Computed values

compound, symmetry, method, result, experiment
rhombohedral KPa2ScP4, R-3m, r2SCAN, density 5.83 g/cm³; cohesive energy 5.18 eV/atom; states at Fermi level 0.537 per eV per atom, -
monoclinic Sb2Te3, P2_1/m, r²SCAN+D4, density 6.08 g/cm³; energy above competing phases -34 meV/atom, Sb2Te3 (R-3m): density = 6.57 g/cm³
monoclinic CsScHf3N5, P2/m, r²SCAN+rVV10, density 9.59 g/cm³; energy above competing phases 27 meV/atom; cohesive energy 6.70 eV/atom; states at Fermi level 0.13 per eV per atom, -
triclinic EuAg15CdIn15Se16S16, P1, r²SCAN+rVV10, density 5.36 g/cm³; energy above competing phases 30 meV/atom; cohesive energy 3.44 eV/atom, -
CsBa6ScRu4O18, P-3m1, r²SCAN+rVV10, density 5.91 g/cm³; cohesive energy 5.57 eV/atom, -
La3CSb, P63/mmc, r2SCAN, density 6.63 g/cm³; cohesive energy 5.16 eV/atom; states at Fermi level 0.718 per eV per atom, -
rhombohedral ordered Cd0.8Zn0.2Te0.4Se0.6, R3m, r2SCAN, density 5.58 g/cm³; energy above competing phases 30 meV/atom; cohesive energy 2.46 eV/atom, -
orthorhombic Sn4NbO6, P2_12_12, r2SCAN, density 4.84 g/cm³; energy above competing phases 96 meV/atom; cohesive energy 5.05 eV/atom, -
Ni5BeB2, I4/mcm, r2SCAN, density 7.71 g/cm³; energy above competing phases 47 meV/atom; cohesive energy 5.22 eV/atom; states at Fermi level 0.47 per eV per atom, -
orthorhombic Zn2NCl, Pna2_1, r2SCAN, density 4.44 g/cm³; energy above competing phases -109 meV/atom; cohesive energy 2.90 eV/atom, -
Li10BaLa4Al4SiO20, Cm, HSE06, density 4.43 g/cm³; energy above competing phases 39 meV/atom, -
orthorhombic CoSe2, Pnnm, r²SCAN+rVV10, density 6.99 g/cm³; energy above competing phases -46 meV/atom; cohesive energy 3.83 eV/atom; states at Fermi level 0.29 per eV per atom, "density = 7.23 g/cm³ (marcasite, from X-ray cell)"
Rh2FeGa, Fm-3m, r2SCAN, density 10.25 g/cm³; energy above competing phases -26 meV/atom; cohesive energy 5.14 eV/atom; states at Fermi level 0.98 per eV per atom, -
orthorhombic CoAu4Al4, Cmmm, r2SCAN, density 11.13 g/cm³; energy above competing phases 82 meV/atom; cohesive energy 3.96 eV/atom; states at Fermi level 0.31 per eV per atom, -
CeCuSb, P63/mmc, r2SCAN, density 7.48 g/cm³; energy above competing phases 75 meV/atom; cohesive energy 4.34 eV/atom; states at Fermi level 0.15 per eV per atom, -
monoclinic ordered Mg1.25Cd0.75HfO4, C2, r²SCAN+rVV10, density 6.82 g/cm³; energy above competing phases 50 meV/atom; cohesive energy 6.02 eV/atom, -
cubic Sr2HgGa, Fm-3m, r2SCAN, density 6.10 g/cm³; cohesive energy 2.22 eV/atom; states at Fermi level 0.74 per eV per atom, -
orthorhombic GaSi7Te2, Cmc2_1, r²SCAN+D4, density 3.60 g/cm³, -
tetragonal CsY36N36, P4/mmm, r²SCAN+rVV10, density 5.15 g/cm³; energy above competing phases 96 meV/atom; cohesive energy 6.43 eV/atom; states at Fermi level 0.08 per eV per atom, -
triclinic PtGeSbS4Cl3, P-1, r²SCAN+rVV10, density 4.29 g/cm³; energy above competing phases 31 meV/atom; cohesive energy 3.57 eV/atom, -
hexagonal LiNbO2, P6_3/mmc, r2SCAN, density 5.75 g/cm³; energy above competing phases -116 meV/atom; cohesive energy 6.03 eV/atom, -
triclinic NbTeSeI2, P1, r²SCAN+D4, density 5.63 g/cm³, -
trigonal Mg2Ti2C, P-3m1, r2SCAN, density 3.11 g/cm³; energy above competing phases 0 meV/atom; cohesive energy 4.53 eV/atom; states at Fermi level 0.46 per eV per atom, -
B1 HoSe, -, r2SCAN, density 8.75 g/cm³; energy above competing phases 8 meV/atom; states at Fermi level 0.46 per eV per atom, -